According to RPBE on r2SCAN geometries, Ni diffusion via vacancies in Ru (space group P6$_3$/mmc, no. 194) (substitutional on the Ru site, paired with V_Ru) (remark: the same calculation in r2SCAN missed its lab check on differences between solutes) has a Q with thermal equilibrium vacancies of 4.42 eV and a diffusion activation energy at constant vacancy concentration of 1.78 eV.
According to r2SCAN-D4/SMD//B3LYP-D4, the aqueous Ga(OH)$_2$(H$_2$O)-PH$_2$ + OH⁻ reaction (Ga–P cleavage, GaP cluster model) (no further explicit waters, etchant at 1 mol/L, hydrolysis) (remark: this method missed its lab check; the metal has fewer neighbors than in many solids, so may react far more easily than its film; the metal may hold too few waters; with so few waters the separated reactants lie too high, so the etchant seems too reactive; ωB97M-V's barriers on metals are below measured ones) has a Gibbs energy of activation at 25 °C taken as the largest increase from the reactants or any preceding minimum of 94.1 kJ/mol and a log10 of the Eyring rate constant per bond (s⁻¹) at 25 °C and 1 M etchant of -3.7.